Computed values

compound & case & theory & remark & result \\
\hline
bond-breaking step CH$_3$OH* → CH$_3$O* + H* on chlorine-precovered rhodium (111), 6.0 Cl nm⁻² & 1.01 nm² cell & optB88-vdW//rev-vdW-DF2 & the same calculation in rev-vdW-DF2 missed its lab check on clean surfaces' barriers & forward barrier E$_a$,fwd, referenced to the adsorbed reactant 1.13 eV; E$_{TS}$ − E(separately adsorbed products) 0.58 eV; transition-state energy relative to the gas-phase reactant 0.28 eV; coverage-induced shift of the transition-state energy from its clean-surface value, both relative to the gas phase 0.13 eV \\
non-crystalline Si$_3$N$_4$ with 4.3 surface NH$_2$ and 4.3 surface NH per square nanometer & reaction N-H* + hexyne → N-(hexyne·H)* (hexyne = 3-hexyne), 1.16 nm² cell, gas at 10 Pa & transition-state theory on optB88-vdW//r2SCAN+rVV10 & r2SCAN+rVV10 missed its lab check on sticking probabilities; its edge-sharing tetrahedra may be unusually reactive; one patch of a glass that a learned potential made; the slab has a lower form & Arrhenius activation energy of the reaction from the adsorbed state at 250 °C 1.86 eV; log10 of the first-order rate constant for reaction of the adsorbed species, in s⁻¹, at 250 °C -6.8; log k$_b$ (base 10, backward reaction, s⁻¹) at 250 °C -10.7; log10 of the reactive sticking coefficient at 250 °C -16.1 \\
CH$_2$C(O)CHNCH + O → CH$_2$C(O)CHNC + OH reaction with all species adsorbed on Cu(111) & - & RPBE//rev-vdW-DF2 & - & ΔE‡ from the separately adsorbed reactants 0.29 eV \\
CH$_3$C + O → CH$_2$C + OH reaction with all species adsorbed on Ru(10-15) & - & harmonic transition-state theory on optB88-vdW//rev-vdW-DF2 & the same calculation in rev-vdW-DF2 missed its lab check on barriers & lg(k$_f$/s⁻¹) at 200 °C, site-normalised, unit coverages 1.1; lg(k$_f$/s⁻¹) at 300 °C, site-normalised, unit coverages 3.0; lg(k$_f$/s⁻¹) at 400 °C, site-normalised, unit coverages 4.3; log10(k$_{rev}$/s⁻¹) at 300 °C, per site at unit coverages 2.8 \\
dissociative electron attachment to gas-phase CuCl(N$_2$) producing CuCl⁻ and N$_2$ & - & B2GP-PLYP-D3(BJ)//ωB97X-D3(BJ) & not checked against measurements & thermodynamic threshold (T = 0 K) -0.16 eV \\
O vacancy that has trapped two H in amorphous Ga–Zn oxide of composition Ga:Zn = 5:1 & mean over sites & HSE06 hybrid DFT & a learned potential made the glass; not checked against measurements & insertion energy per H into the vacancy from H$_2$ gas, empty charge state 0, filled charge state 0, E$_F$ = CBM (negative means favourable) 0.25 eV; insertion energy per H into the vacancy from H$_2$ gas, empty charge state +2, filled charge state 0, E$_F$ = CBM (negative means favourable) -0.35 eV \\
reaction 2 Rh(acac)3(g) + 9 Al(CH3)3(g) → Rh2Al9(s) + 6 CH3CHCH2(g) + 6 C2H4(g) + 15/2 C2H2(g) + 12 CO(g) + 24 H2(g) & acac: acetylacetonate & rev-vdW-DF2 & this method missed its lab check, putting depositions too far uphill & reaction energy from total electronic energies 40.89 eV; Δ$_r$G at 200 °C, p$_i$ = 1 bar for every gas 7.57 eV; Δ$_r$G at 300 °C, p$_i$ = 1 bar for every gas 1.82 eV; Δ$_r$G at 400 °C, p$_i$ = 1 bar for every gas -3.93 eV \\
amorphous In-Ga-Zn oxide (In:Ga:Zn = 5:1:3) & O atom (bonded to 1 In, 1 Ga and 2 Zn; 3.80 Å from the defect) at interstitial H (charge -1; as a hydroxyl; nearest metals In at 2.5 Å, In at 2.6 Å, In at 2.6 Å, In at 2.7 Å and Zn at 3.4 Å) & HSE06 on r2SCAN geometries & such values missed their lab check; a learned potential made the glass; it may ionize in a larger cell; metals trap two of the electrons, and in HSE06 such forms are almost never as stable as charge +1; includes a lasting rearrangement of the glass & ¹⁷O QCC (C_Q) -2.07 MHz \\
the gas-phase dissociation SiHBr2 → SiBr2 + H & - & ωB97M-V//ωB97X-D3(BJ) & not checked against measurements & bond dissociation energy at 0 K 1.89 eV \\
polar Pca2₁ phase of HfO$_2$ with 6.25 cat.% Dy and compensating vacancies on 1.56% of O sites & stress-free, one quasi-random Hf30Dy2O63 cell, single domain, axis 1 the long one and 3 along the polarization as counted from fluorite & r2SCAN+rVV10 & - & piezoelectric tensor component e33 at fixed internal coordinates 0.58 C m⁻²; e33 (internal-strain contribution) -1.95 C m⁻²; elastic stiffness coefficient C33, clamped-ion contribution 443 GPa \\
shorted BaTiO$_3$-based FeCAP (P4mm phase, (001) orientation) with Cr(001) electrodes & 16 cation planes thick, ending in TiO2 below and BaO above, bcc Cr strained to fit the film, single domain, polarized away from the top interface, reached by spontaneous reversal from the opposite polarity, planes counted from the interface that the polarization points away from & r2SCAN+rVV10 & not checked against measurements & layer-resolved out-of-plane cation–anion polar shift (cation layer 13) 0.11 angstrom; layer-resolved out-of-plane cation–anion polar shift (cation layer 14) 0.12 angstrom; layer-resolved out-of-plane cation–anion polar shift (cation layer 15) 0.10 angstrom; layer-resolved out-of-plane cation–anion polar shift (cation layer 16) 0.08 angstrom \\
gas-phase dissociative ionization e⁻ + SiH2MeCl → SiH2Me + Cl⁺ + 2 e⁻ & - & CCSD(T)//ωB97X-D3(BJ) & not checked against measurements & thermodynamic threshold (T = 0 K) 17.68 eV \\
MoO$_2$Cl$_2$ adsorbate on the mixed molybdenum/nitrogen termination of beta-Mo$_2$N(001) & - & optB88-vdW//rev-vdW-DF2 & the same calculation in rev-vdW-DF2 missed its lab check & E$_{ad}$ (negative = bound) -5.46 eV; formation energy relative to Mo(s), HCl(g), H$_2$O(g) and H$_2$(g) -6.30 eV \\
an adlayer of HCOO on Mo(110) & 1.12 nm² cell & optB88-vdW//rev-vdW-DF2 & - & adlayer formation energy per adsorbate at 11.6 nm⁻², from H$_2$O(g), CH$_4$(g) and H$_2$(g) 0.95 eV \\
added Al atom in a-W$_{50}$Si$_{20}$N$_{30}$ & relaxed from the largest voids, mean over sites & r2SCAN meta-GGA & not checked against measurements; a learned potential made the glass; the glass settled further at some sites & E$_{sol}$ (ref. bulk Al) -0.23 eV \\
(102) twin boundary in the monoclinic phase of HfO$_2$ & - & HSE06 hybrid DFT & not checked against measurements & work of separation (W$_{sep}$) 1.94 J m⁻² \\